{"formula": "a-InGaZnO4 (low density, 5.24 g/cc)", "case": "O atom (bonded to 2 In and 1 Ga; to 1 In, 1 Ga and 1 Zn without the defect; 3.01 Å from the defect) at an O vacancy holding two H (charge +2; as one H on metal and a hydroxyl; the missing O was bonded to 2 In and 2 Zn; nearest metals Zn at 1.9 Å, Zn at 2.0 Å, In at 2.3 Å, In at 2.7 Å and Ga at 3.5 Å)", "xc": "r2SCAN", "remark": "such values missed their lab check; a learned potential made the glass", "¹⁷O quadrupolar coupling constant C_Q [MHz]": 4.00, "electric field gradient asymmetry parameter": 0.35}
{"formula": "Si(100) (2×1) surface with two H per dimer, one on each dimer atom", "case": "reaction Si-H* + BCl3 → Si-BCl2* + HCl (ligand exchange on a hydrogen-ended surface), 1.18 nm² cell", "xc": "r2SCAN+rVV10", "ZPE shift of the forward reaction barrier, from the adsorbed state [eV]": -0.07, "change in the transition-state energy on including ZPE, versus separated reactants [eV]": -0.06, "change in zero-point energy on adsorption, before reaction [eV]": 0.01, "zero-point vibrational energy (ZPVE) correction to the reaction energy between separated reactants and separated products [eV]": -0.05}
{"formula": "splitting of chemisorbed H2O into adsorbed OH and a hydrogen adatom on Si-terminated C54-type TiSi2(111)", "xc": "r2SCAN+rVV10//rev-vdW-DF2", "remark": "not checked against measurements", "ΔEr (each adsorbed species calculated separately) [eV]": -0.81}
{"formula": "fluorine-containing Σ = 13 (431)[-111] symmetrical tilt boundary in body-centred cubic Mo", "case": "0.99 solute atoms per nm²", "xc": "RPBE", "remark": "the same calculation in r2SCAN missed its lab check", "ΔE_seg of the lowest-energy segregation site vs. the most stable bulk Mo site (negative = favourable) [eV]": -2.11}
{"formula": "gaseous SiF(NH3)", "case": "name: amminefluorosilicon", "xc": "ωB97M-V//ωB97X-D3(BJ)", "Si 3p contribution to the orbital occupied by the extra electron in the fragmented anion [%]": 93, "F 2p contribution to the orbital occupied by the extra electron in the fragmented anion [%]": 5, "excess-electron orbital RMS radius, dissociated anion [Å]": 2.0}
{"formula": "TaC(100)-supported Ta_5 cluster (bare support)", "case": "lowest form found, unreacted with the surface", "xc": "r2SCAN+rVV10", "remark": "this method missed its lab check", "energy gain per atom on clustering of isolated adatoms (positive if clustering is favorable) [eV]": 1.67, "single-atom removal energy, referenced to an isolated adatom on the surface [eV]": 1.43, "E_f/atom, referenced to the bulk metal [eV]": 1.40, "per-atom atomisation energy of the adsorbed cluster into gas-phase atoms, leaving the clean slab [eV]": 6.90}
{"formula": "tetragonal (P42/nmc) HfO2 with La on 6.25% of the cation sites and compensating vacancies on 1.56% of the O sites", "case": "clamped to the polar phase's (001) plane at -3% biaxial strain, in its own lowest orientation, one quasi-random Hf30La2O63 cell", "xc": "r2SCAN", "remark": "not checked against measurements; the tetragonal cell is distorted, and is tetragonal only on average", "smallest of the three pseudocubic lattice parameters [Å]": 4.905, "length of the middle pseudocubic axis [Å]": 5.123, "largest of the three pseudocubic cell lengths [Å]": 5.226}
{"formula": "bare Ru(0001) slab", "case": "reaction Ru(dmpd)2 → C14H21Ru* + H* (by C-H scission; Ru(dmpd)2 = bis(2,4-dimethylpentadienyl)ruthenium) at a full inhibitor layer of acetic acid (bound by AcOH → C2H3O2* + ½ H2; 7.6 per nm²), 1.57 nm² cell, gas at 10 Pa", "xc": "transition-state theory on rev-vdW-DF2//r2SCAN+rVV10", "remark": "not checked against measurements; from a constrained structure, not a true saddle; the inhibitors move aside, over an unknown barrier; with estimated vibrations", "Arrhenius activation energy of the reaction from the adsorbed state at 250 °C [eV]": 4.39, "log10 of the rate constant from the adsorbed state in s⁻¹ at 250 °C": -29.9, "decadic logarithm of the reaction probability per incident molecule at 250 °C": -45.7}
{"formula": "amorphous SiO2 with 4.1×10¹⁴ OH/cm²", "case": "reaction O-H* + Ru(EtCp)2 → O-Ru(EtCp)* + EtCpH (Ru(EtCp)2 = bis(ethylcyclopentadienyl)ruthenium) at a full inhibitor layer of (3-aminopropyl)triethoxysilane (bound by APTES + H* → SiC7H18NO2* + C2H6O; 1.4 per nm²), less one molecule per cell,, 1.45 nm² cell", "xc": "HSE06-D3(BJ)//r2SCAN+rVV10", "remark": "not checked against measurements; one patch of a glass that a learned potential made; the slab has a lower form", "apparent activation energy relative to the separated reactants [eV]": 1.34, "reaction barrier from the adsorbed state [eV]": 2.57, "E(adsorbed products) − E(separated reactants) [eV]": 0.45, "reaction energy between isolated reactants and isolated products [eV]": 1.87}
{"formula": "amorphous Al2O3 with 7.2×10¹⁴ OH/cm²", "case": "reaction EtSH → SEt* + H* (by S-H scission; EtSH = ethanethiol), 1.11 nm² cell", "xc": "optB88-vdW//r2SCAN+rVV10", "remark": "not checked against measurements; one patch of a glass that a learned potential made; the slab has a lower form", "E(adsorbed products) − E(separated reactants) [eV]": -0.28}
{"formula": "Cl at the Σ3(111)[1-10] coherent twin boundary in fcc Ir", "case": "substituting for Ir, 5.21 solute atoms per nm²", "xc": "PBEsol + Landauer transport", "remark": "the same calculation in r2SCAN missed its lab check on pure metals' clean boundaries; the solute changed the boundary's structure; may not be converged", "RA_doped − RA_clean [fΩ m²]": 0.693, "specific resistance [fΩ m²]": 0.789, "mean electron reflection probability [%]": 60.2, "Landauer conductance per unit area [×10¹⁵ S/m²]": 0.7628}
{"formula": "4H-SiC", "case": "V_{Si} defect, 4H polytype, charge -1, spin 3/2, on the hexagonal site of Si, about C3v symmetry, nucleus: C with 3 Si at 1.83 Å, with the most spin, mean of 4 alike", "xc": "HSE06", "carbon-13 contact hyperfine coupling [MHz]": 45.3, "axial component b of the carbon-13 hyperfine tensor (A∥ = a + 2b) [MHz]": 17.4, "∫(ρ↑ − ρ↓) dV over the atom's Voronoi cell [electrons]": 0.603, "l = 0 projected spin population in the atom's PAW sphere [electrons]": 0.029, "spin-up minus spin-down p occupation in the atom's PAW sphere [electrons]": 0.301}
{"formula": "H-passivated InN(0001)", "case": "reaction GaH(g) + H* → GaH2* (insertion in a surface bond) at a surface In atom, H on three top atoms in four, 1.30 nm² cell", "xc": "rev-vdW-DF2//r2SCAN+rVV10", "remark": "not checked against measurements", "energy barrier measured from the adsorbed state [eV]": 0.85, "TS energy vs. separated reactants [eV]": -1.32, "energy barrier of the reverse step [eV]": -0.03, "overall energy barrier (largest rise from any state to a later one) [eV]": 0.88}
{"formula": "Ga,Ta co-doped antipolar orthorhombic Pbca HfO2 with 12.5% Ga and 12.5% Ta on the cation sites", "case": "stress-free, one quasi-random Hf24Ga4Ta4O64 cell", "xc": "r2SCAN+rVV10", "remark": "not checked against measurements", "energy referenced to the polar Pca21 structure [meV per formula unit]": 7.9}
{"formula": "gaseous TiH", "case": "name: titanium monohydride", "xc": "ωB97M-V//ωB97X-D3(BJ)", "remark": "the doublet is spin-contaminated, so the true gap may differ much", "electronic energy of the doublet relative to the quartet [eV]": 0.35}
{"formula": "two-atom system of uncharged Mg and K in free space", "case": "lowest electronic state found, relative to the separate atoms", "xc": "scalar-relativistic LDA", "remark": "not checked against measurements", "energy relative to the separated atoms at R = 1.5 Å [eV]": 12.34, "energy relative to the separated atoms at R = 1.6 Å [eV]": 9.124, "energy relative to the separated atoms at R = 1.8 Å [eV]": 5.376, "energy relative to the separated atoms at R = 2 Å [eV]": 3.406, "energy relative to the separated atoms at R = 2.2 Å [eV]": 2.222, "energy relative to the separated atoms at R = 2.4 Å [eV]": 1.324}